Calculated properties

Crystal & Space group & Case & Functional & Median phonon mean free path for heat conduction [nm] & Median v_g of heat-carrying phonons [km/s] & Median phonon lifetime (heat-carrying modes) [ps] \\
\hline
calcite-type ScBO3 & R-3c & at 300 K & r2SCAN & 33 & 4.3 & 7.0 \\
ErPO4 & I41/amd & at 600 K & r2SCAN & 34 & 3.5 & 10 \\
Dy2CuB8O16 & P21/c & temp. 600 K & r2SCAN & 5.5 & 2.7 & 2.1 \\
MgCoF6 & R-3 & at 300 K & r²SCAN+U & 35 & 3.3 & 9.1 \\
ZnF3 & R-3c & temp. 300 K & r2SCAN & 12 & 2.8 & 3.9 \\
monoclinic CoGeO3 & - & temp. 600 K & r²SCAN+U & 29 & 3.3 & 7.1 \\
ZnNiAl4O8 & R3m & temp. 300 K & r²SCAN+U & 7.4 & 4.1 & 1.9 \\
half-Heusler LiAlGe & - & temp. 300 K & r2SCAN & 150 & 3.6 & 31 \\
Mg2InPN4 & Pmn21 & at 300 K & r2SCAN & 360 & 4.0 & 82 \\
RbPrSe2 & R-3m & at 300 K & r²SCAN+rVV10 & 17 & 1.7 & 9.6 \\
orthorhombic Ta3N5 & - & temp. 300 K & r2SCAN & 77 & 3.0 & 26 \\
BaO & P63/mmc & temp. 300 K & r²SCAN+rVV10 & 33 & 2.2 & 12 \\
Ca2Mo3O8 & P-1 & temp. 300 K & r²SCAN+U & 33 & 3.0 & 9.9 \\
Ga2Ti7O6 & C2/m & temp. 300 K & r2SCAN & 42 & 3.5 & 11 \\
HfS2 & R-3m & temp. 300 K & r²SCAN+rVV10 & 62 & 2.9 & 19 \\
TlPt2Se3 & P-3m1 & temp. 300 K & r2SCAN & 34 & 1.5 & 22 \\
RbZnBP2O8 & P-1 & temp. 600 K & r2SCAN & 1.9 & 2.2 & 1.4 \\
CaCd2P2 & P-3m1 & temp. 300 K & r2SCAN & 62 & 2.6 & 21 \\
NiAs2O6 & P-31m & temp. 300 K & r²SCAN+U & 60 & 4.0 & 13 \\
SrY2Si3O10 & P-1 & at 300 K & r2SCAN & 19 & 2.9 & 5.9 \\
In7AlAs8 & F-43m & temp. 600 K & r²SCAN+rVV10 & 130 & 2.0 & 65 \\
Bi3(TeO6)(BO3) & P63 & temp. 600 K & r2SCAN & 15 & 2.0 & 6.7 \\
Ir2Si & Pnma & temp. 300 K & r2SCAN & 16 & 1.9 & 10 \\
InSiP3 & Pnma & at 600 K & r2SCAN & 9.1 & 3.0 & 3.3 \\
Cu2GeS3 & Cmc21 & temp. 300 K & r2SCAN & 150 & 2.6 & 51 \\
BaVOF4 & Fdd2 & temp. 300 K & r²SCAN+U & 5.5 & 1.8 & 3.0 \\
Ca6MnN5 & P63/mcm & temp. 600 K & r2SCAN & 10 & 3.6 & 2.4 \\
NiCr2S4 & C2/m & temp. 600 K & r2SCAN & 15 & 3.3 & 4.0 \\
IrTaO4 & I41md & at 600 K & r2SCAN & 36 & 2.8 & 8.4 \\
BaPtGeO6 & P312 & at 300 K & r2SCAN & 22 & 2.3 & 10 \\
Ca2NCl & R-3m & at 600 K & r2SCAN & 6.2 & 3.3 & 1.9 \\
ZnSeO3 & Pbca & temp. 300 K & r2SCAN & 22 & 2.0 & 8.4 \\